First-principles data

Calculations on Ca3Cd2Cu2As4 [#164] (-2.25% (11-20) biaxial strain) with r2SCAN meta-GGA yield a strain normal to the (11-20) plane of 1.266 %. Calculations on K2TeO4 [I-42m] with r2SCAN+D3(BJ)-ATM (remark: without LO-TO splitting) yield a highest zone-center phonon frequency of 800 cm⁻¹. With DFT (PBEsol), we obtain for TiAuAl [F-43m] a calculated smallest direct gap of 0.769 eV. With DFT (PBEsol), we obtain for Ag2CdVS2Te2 [#42] a formation energy of -0.26 eV per atom.